Task: estimate the HSE06 result for the Sc_Ga-Zn_Ga associate in hexagonal GaN (charge 0, spin 1/2, about Cs symmetry, nucleus: Ga with 4 N at 1.93 to 1.96 Å, 1.95 Å from the atom with the most spin) (remark: the isotropic part lacks core polarization).
Answer: smallest-magnitude principal value of the ⁶⁹Ga hyperfine tensor -83.6 MHz, middle principal value of A(⁶⁹Ga) by magnitude -86.5 MHz and largest-magnitude principal value of the ⁶⁹Ga hyperfine tensor -86.6 MHz

Q: What does HSE06 give for Re on Ga's site in β-Ga2O3 [C2/m] (charge +2, spin 1, on the Ga site with 6 O at a mean 2.00 Å, about C1 symmetry, nucleus: Ga with 6 O at 1.90 to 2.12 Å, 3.13 Å from the atom with the most spin) (remark: the isotropic part lacks core polarization)?
A: The smallest-magnitude principal value of the ⁶⁹Ga hyperfine tensor is 63.1 MHz, the middle principal value of A(⁶⁹Ga) by magnitude is 63.2 MHz and the largest-magnitude principal value of the ⁶⁹Ga hyperfine tensor is 69.8 MHz.